Simulation summary

hydroxylated monoclinic HfO2(-111), with 2.3 terminal OH and 2.3 bridging OH per nm², reaction O-Co(C5H5)* + H2O → O-Co(OH)* + CpH (co-reactant's ligand exchange; following O-H* + CoCp2 → O-Co(C5H5)* + CpH; the grafted Co is bonded to two O of the surface), 1.31 nm² cell | r2SCAN+rVV10 | Bader charge of the reacting Co atom at the transition state: 1.04 e | Bader charge of the reacting O atom at the transition state: -1.24 e | Bader charge of the reacting H atom at the transition state: 0.30 e